| compound | case | method | remark | result |
|---|---|---|---|---|
| clean Cu(110) surface after uptake of 2.8 F atoms/nm² | 0.72 nm^2 surface supercell | r2SCAN+rVV10 | - | mean net atomic charge (Bader) before modification, surface Cu that gains 1 added F neighbors 0.00 e; mean net atomic charge (Bader) after modification, surface Cu with 1 added F neighbours 0.29 e; dbb(Cu–Cu), mean over intact back bonds, before modification, surface Cu bonded to 1 added F 2.474 angstrom; mean Cu–Cu back-bond length after modification, intact back bonds of surface Cu bonded to 1 added F 2.519 angstrom |
| initially bare amorphous InGaZnO4, after adsorbing 12.0 HF per nm² | 1.16 nm² cell | r2SCAN+rVV10 | a rebuilt layer, which a real surface needn't reach; one patch of a glass that a learned potential made | mean net atomic charge (Bader) before modification, surface Ga that gains 2 added F neighbors 1.94 e; mean net atomic charge (Bader) after modification, surface Ga with 2 added F neighbours 2.06 e; pre-modification average Ga–O back-bond distance (bonds that remain unbroken) at surface Ga sites that bind 2 added F 1.855 angstrom; avg. Ga-O back bond length, modified surface, intact bonds, surface Ga with 2 added F 1.898 angstrom |
| one-layer-thick MoS2 with 8.6 × 10¹⁴ S atoms/cm² each replaced by 2 O | 1.40 nm^2 surface supercell | r2SCAN+rVV10 | a rebuilt layer, which a real surface needn't reach | mean net atomic charge (Bader) before modification, surface Mo that gains 4 added O neighbors 1.33 e; mean net atomic charge (Bader) after modification, surface Mo with 4 added O neighbours 2.04 e; pre-modification average Mo–S back-bond distance (bonds that remain unbroken) at surface Mo sites that bind 4 added O 2.403 angstrom; avg. Mo-S back bond length, modified surface, intact bonds, surface Mo with 4 added O 2.503 angstrom |
| Si(110) terminated with 1 ML H (one per top Si atom) and carrying an extra 4.8 H/nm² | 1.25 nm^2 surface supercell | r2SCAN+rVV10 | a rebuilt layer, which a real surface needn't reach | mean net atomic charge (Bader) before modification, surface Si that gains 1 added H neighbors 0.22 e; mean net atomic charge (Bader) after modification, surface Si with 1 added H neighbours 0.90 e; dbb(Si–Si), mean over intact back bonds, before modification, surface Si bonded to 1 added H 2.351 angstrom; mean Si–Si back-bond length after modification, intact back bonds of surface Si bonded to 1 added H 2.345 angstrom |